DFT results

formula & space group & case & functional & remark & lowest eigenvalue of the saddle-point elastic dipole tensor relative to the orientation-averaged ground state (positive for lattice expansion) [eV] & second-largest eigenvalue of the migration dipole tensor P$_{sad}$ − ⟨P$_{gs}$⟩, ground state averaged over its orientations, positive sign for dilation [eV] & largest eigenvalue of ΔP$_{ij}$ = P$_{ij}$(saddle) − ⟨P$_{ij}$(ground state)⟩ averaged over orientations (positive for lattice expansion) [eV] \\
\hline
θ-Al$_{2}$O$_{3}$ & - & vacancy-assisted diffusion of substitutional calcium on aluminum sites, path: the lowest for long-range travel along one line, charge -4 & r²SCAN & depends on the cell's size; a rival form or path lies close; not checked against measurements & -5.1 & 11.0 & 33.2 \\
tetragonal ZrSiO$_{4}$ & #141 & hydrogen diffusing interstitially, path: the lowest for long-range travel, charge -1 & HSE06 & not checked against measurements & -6.3 & -1.2 & 4.0 \\
Ni & Fm-3m & Zn migration by the vacancy mechanism, path: the lowest for long-range travel, on Ni's site, paired with a vacancy of Ni & RPBE & this method missed its lab check & -1.1 & 0.0 & 7.3 \\
cubic CaF$_{2}$ & #225 & helium diffusing interstitially, path: the lowest for long-range travel, charge 0 & HSE06 & not checked against measurements & 2.8 & 3.1 & 5.7 \\
rhombohedral LaAlO3 & R-3c & P migration by the interstitial mechanism, path: the lowest for long-range travel, charge -1 & HSE06 & rough, as the host's stress is far from linear; depends on the cell's size; a rival form or path lies close; not checked against measurements & 0.1 & 4.8 & 18.9 \\
zinc-blende SiC & - & tantalum diffusing interstitially, path: the lowest for long-range travel, charge +4 & GGA-PBEsol & not checked against measurements & -4.1 & 3.1 & 7.0 \\
GaP & - & indium diffusing interstitially, path: the lowest for long-range travel, charge +1 & r²SCAN & a rival form or path lies close; not checked against measurements & -4.7 & -3.5 & 7.6 \\
sinoite (Si$_{2}$N$_{2}$O) & - & chromium diffusing interstitially, path: the lowest for long-range travel along one line, charge +1 & r²SCAN & the supercell may bias an open shell's anisotropy; not checked against measurements & 2.7 & 2.9 & 8.7 \\
cubic BN & - & vacancy-assisted diffusion of substitutional beryllium on boron sites, path: the lowest for long-range travel, charge -4 & HSE06 & the pair may not be bound; not checked against measurements & -6.7 & -1.8 & 14.2 \\
anatase TiO$_{2}$ & - & nitrogen diffusing interstitially, path: the lowest for long-range travel within one plane, charge -1 & GGA-PBEsol & not checked against measurements & -5.3 & -1.1 & 2.8 \\
cubic Sc2O3 & Ia-3 & In migration by the interstitial mechanism, path: the lowest for long-range travel, charge +1 & r²SCAN & a rival form or path lies close; not checked against measurements & 7.2 & 10.2 & 14.3 \\
Ag & Fm-3m & Al migration by the vacancy mechanism, path: the lowest for long-range travel, on Ag's site, paired with a vacancy of Ag & RPBE & a rival form or path lies close; the same calculation in PBEsol missed its lab check & -0.1 & 0.4 & 4.0 \\
AlAs & - & vacancy-assisted diffusion of substitutional germanium on aluminum sites, path: the lowest for long-range travel, charge -2 & HSE06 & not checked against measurements & -3.5 & -1.9 & 5.0 \\
theta-TaN & #187 & vacancy-assisted diffusion of substitutional sulfur on nitrogen sites, path: the lowest for long-range travel within one plane & RPBE & a rival form or path lies close; not checked against measurements & -0.7 & 6.1 & 10.5 \\
rutile GeO2 & P42/mnm & Pd migration by the interstitial mechanism, path: the lowest for long-range travel along one line, charge +2 & HSE06 & not checked against measurements & -2.8 & 1.8 & 1.8 \\
C-type Y$_{2}$O$_{3}$ & - & gold diffusing interstitially, path: the lowest for long-range travel, charge -1 & GGA-PBEsol & a rival form or path lies close; not checked against measurements & -8.6 & -3.7 & 4.9 \\
body-centered cubic Ta & - & vacancy-assisted diffusion of substitutional niobium on tantalum sites, path: the lowest for long-range travel & RPBE & a rival form or path lies close; the same calculation in PBEsol missed its lab check & -2.9 & 2.3 & 3.1 \\
InP & - & chlorine diffusing interstitially, path: the lowest for long-range travel, charge -1 & r²SCAN & this method missed its lab check & -2.6 & -0.6 & 7.2 \\
hafnon (HfSiO$_{4}$) & - & titanium diffusing interstitially, path: the lowest for long-range travel along one line, charge +4 & HSE06 & depends on the cell's size; a rival form or path lies close; not checked against measurements & -5.3 & -4.7 & 9.1 \\